{"compound": "N5NbTi4", "space_group": "R-3m", "system": "+1.5% uniaxial strain along [0001]", "method": "DFT (LDA)", "D(E) averaged from about 0.2 eV below to about 0.2 eV above EF [states/eV per atom]": 0.394, "E(ε) − E(0) [meV atom⁻¹]": 2.599, "axial stress under uniaxial loading (tensile positive) [GPa]": 6.142}
{"compound": "BiF2H", "space_group": "P4/mmm", "method": "DFT-PBE", "formation energy [eV per atom]": -1.4}
{"compound": "Ga5N6Y", "space_group": "P3m1", "method": "DFT (LDA)", "formation energy [eV per atom]": -0.9}
{"compound": "ordered ZnS0.5Te0.5", "space_group": "P3m1", "system": "at 0.5 GPa", "method": "DFT (LDA)", "remark": "doubtful: the gap is so narrow that the bands may be crossed or inverted", "calculated Eg^dir [eV]": 0.067}